We ran r2SCAN meta-GGA on HfSnGeSiO8 [P-1] and found that its ΔE_mix vs. C2/m Sn2GeSiO8 and C2/m Hf2GeSiO8 is 8.609 meV per atom.